Crystal, Case, Theory, Remark, Mean static electronic polarizability [Å³]
gaseous TeH(NHMe), name: hydrido(methylamido)tellurium, ωB97M-V without VV10//ωB97X-D3(BJ), not checked against measurements, 9.53
gaseous Ta(CF3)F4, name: tetrafluoro(trifluoromethyl)tantalum, ωB97M-V without VV10//ωB97X-D3(BJ), not checked against measurements, 8.33
gaseous Se(SiMe3)F, name: fluoro(trimethylsilyl)selenium, ωB97M-V without VV10//ωB97X-D3(BJ), not checked against measurements, 13.8
gaseous [InCl3]2, name: indium trichloride dimer, ωB97M-V without VV10//ωB97X-D3(BJ), not checked against measurements, 22.2
gaseous Si(OH)(OEt), name: ethoxo(hydroxo)silicon, ωB97M-V without VV10//ωB97X-D3(BJ), not checked against measurements, 9.47
gaseous GaMe2(CF3), name: dimethyl(trifluoromethyl)gallium, ωB97M-V without VV10//ωB97X-D3(BJ), not checked against measurements, 10.3
gaseous HfCp(OH), name: (cyclopentadienyl)(hydroxo)hafnium, ωB97M-V without VV10//ωB97X-D3(BJ), not checked against measurements; spin-contaminated, 17.3
gaseous TaO2Br, name: bromodioxotantalum, ωB97M-V without VV10//ωB97X-D3(BJ), not checked against measurements, 9.35
gaseous GaH(NH2)2, name: diamidohydridogallium, ωB97M-V without VV10//ωB97X-D3(BJ), not checked against measurements, 7.20
gaseous HfCp2, name: bis(cyclopentadienyl)hafnium, ωB97M-V without VV10//ωB97X-D3(BJ), not checked against measurements; a ground state's spin is unsure, 23.3
gaseous Ru(CO)3(N2), name: tricarbonyl(dinitrogen)ruthenium, ωB97M-V without VV10//ωB97X-D3(BJ), not checked against measurements, 15.4
gaseous NC4H8, name: the neutral radical of the pyrrolidino ligand, ωB97M-V without VV10//ωB97X-D3(BJ), not checked against measurements, 8.32
gaseous Ni(CO)3(NMe3), name: tricarbonyl(trimethylamine)nickel, ωB97M-V without VV10//ωB97X-D3(BJ), not checked against measurements, 17.9
gaseous In(O2CH)2, name: bis(formato)indium, ωB97M-V without VV10//ωB97X-D3(BJ), not checked against measurements, 10.7
gaseous GaHF, name: fluorohydridogallium, ωB97M-V without VV10//ωB97X-D3(BJ), not checked against measurements, 5.05
gaseous TaMeCl3, name: trichloro(methyl)tantalum, ωB97M-V without VV10//ωB97X-D3(BJ), not checked against measurements, 14.7